Calculations on an O atom (bonded to 1 Ga and 2 Zn; 3.08 Å from the defect) at an O vacancy holding two H (charge 0; as two H on metals; the missing O was bonded to 1 In, 1 Ga and 1 Zn; nearest metals Zn at 2.6 Å, In at 2.6 Å, Ga at 2.7 Å, Zn at 2.9 Å and Zn at 3.2 Å) in low-density amorphous InGaZnO4 (5.53 g/cm³) with HSE06 on r2SCAN geometries (remark: such values missed their lab check; a learned potential made the glass) yield a C_Q(¹⁷O) of 4.58 MHz.